r2SCAN run on tetragonal SrPtAuSn2 in P4/nmm, #129, Mössbauer hyperfine parameters of 197Au finished: Mössbauer quadrupole splitting of gold = -0.49 mm/s, gold electric field gradient (V_zz) = -4.59 ×10²¹ V/m², η_Q(Au) = 0.00
r2SCAN run on orthorhombic Nb12IrAu3 in Pmmm, #47 finished: iridium electric field gradient (V_zz) = -1.52 ×10²¹ V/m², η_Q(Ir) = 0.01, modulus of the iridium nuclear quadrupole coupling e²Qq/h = 30.0 MHz, Ir NQR frequency ν_NQR (highest line) = 15.0 MHz